Calculated properties

Task: estimate the r²SCAN result for Sc2SnO5 [Amm2, No. 38].
Answer: E_f -3.06 eV/atom

Task: estimate the r²SCAN result for KAu3Ge2 [Cmcm].
Answer: computed electronic band gap 0.00 eV

Task: estimate the r²SCAN result for MgTeO4 [P2/c, No. 13].
Answer: theoretical density 5.43 g/cc, decomposition energy ΔE_d (compound minus competing phases) -54 meV atom⁻¹ and cohesive energy E_c 4.33 eV/atom

Q: What does r²SCAN+rVV10 give for Al4GeSb2Te [I-42m, No. 121]?
A: The E_f is -0.24 eV/atom.